Computed values

Within r2SCAN+SOC, neutral Hg on the Ca site in CaHg2 in P6/mmm (36-atom host supercell) is found to have a density of states within about 0.4 eV of the Fermi level of 0.428 states/eV per atom. Within r2SCAN meta-GGA, the (010) facet of FrPbBi in Imm2 (film thickness 7.2 Å) is found to have a surface energy of 0.17 J/m2. Within DFT (PBEsol), the (11-20) surface of W2MoN3 in P-6m2 (8.5 Å film) is found to have a density of states within about 0.2 eV of the Fermi level of 0.531 states/eV per atom. MoW2Mn6Si3 in C2/m was studied in HSE06 hybrid DFT, where its bulk modulus equals 295 GPa. Within DFT (PBEsol), PrB4 in P4/mbm is found to have a formation energy of -0.63 eV/atom. The (10-10) surface of Cs2Sb2Al2O7 in P-3m1 (9.9 Å film) was studied in rSCAN (remark: doubtful: it includes the strain energy of another functional's geometry), where its surface energy equals 1.09 J/m2. Substitutional Cr on the Mn site in a sheet of CaMnCl4 (site fraction 1/6) was studied in r2SCAN meta-GGA, where its calculated widest gap near the Fermi level equals 1.348 eV and its calculated gap between filled and empty levels equals 1.348 eV. Within r2SCAN meta-GGA, the (100) facet of ScHfTaO6 in P4_2nm (film thickness 4.8 Å) is found to have an ionization energy of 8.03 eV. A neutral missing Sn atom in BeZnSn2As4 in I-42m (vs. pure elements, 32 atoms/cell) was studied in AM05 (remark: doubtful: it includes the strain energy of another functional's geometry), where its formation energy equals 3.61 eV. Within DFT-LDA, TiCo6Al5 in Cmmm (remark: doubtful: it includes the strain energy of another functional's geometry) is found to have a formation energy of -0.62 eV/atom. Pd in Fm-3m was studied in MS-PBEl, where its density of states within about 0.4 eV of the Fermi level equals 1.703 states/eV per atom. The (110) facet of Pd8SbSe2 in C2/m (film thickness 7.7 Å) was studied in DFT (PBEsol), where its work function equals 4.71 eV. Ba3MgO in Pm-3m was studied in DFT (PBEsol), where its density of states within about 0.4 eV of the Fermi level equals 0.945 states/eV per atom, its shear modulus (Hill average) equals 12.27 GPa, its Young's modulus (Hill average) equals 32.30 GPa, its elastic constant C11 equals 37.62 GPa, its elastic constant C12 equals 25.10 GPa and its elastic constant C44 equals 19.20 GPa. Within SevenNet-l3i5 (machine-learned potential), a neutral H interstitial in ZrTiTa2Si8 in Amm2 (vs. pure elements, 36 atoms/cell) is found to have a formation energy of 0.48 eV. Within r2SCAN+SOC, substitutional Ba on the Sr site in Sr2CaInN in P4/mmm (site fraction 1/12) is found to have a density of states within about 0.4 eV of the Fermi level of 0.792 states/eV per atom. Within HISS, the (010) facet of Mg3Se2Te in Cc (film thickness 13.0 Å) (remark: doubtful: it includes the strain energy of another functional's geometry) is found to have a surface energy of 0.44 J/m2.